CSi (P6_3mc), 4H polytype, pure shear stress on the (11-22) plane in the [11-2-3] direction by r2SCAN meta-GGA -> distance between the Si-C neighbours that the load stretches most (at 33.2% shear strain) 2.201 Å, distance between the Si-C neighbours that the load stretches most (at 35% shear strain) 2.010 Å